Computed values

We ran DFT-r2SCAN on a neutral Rh vacancy defect in Rh-Pt-Pd compound RhPt₃Pd₃ [R3̄, rhombohedral] (28-atom supercell) and found that its mean outward shift of the defect site's first shell of neighbours is -0.036 Å and its largest shift of a host atom is 0.052 Å.